Simulation summary

[DFT-HSE06] PdAg3 [I4/mmm] (remark: without LO-TO splitting): top optical phonon = 175 cm-1
[r2SCAN+D3(BJ)] TeSe3O8 [Pm] (remark: doubtful): mean electron mass = 1.65 m_e
[DFT-r2SCAN] ZrRhCo4 [F-43m] (remark: without LO-TO splitting): top optical phonon = 290 cm-1
[DFT-HSE06] TaV2Si6 [C222]: density of states within about 0.2 eV of the Fermi level = 0.329 states/eV per atom